Simulation summary

At the PET-MAD-S 1.6 (machine-learned potential) level, RbLiPbCl6 in P312 shows a minimum optical phonon frequency ω_min at the Γ point (imaginary modes negative) of 53.94 cm-1.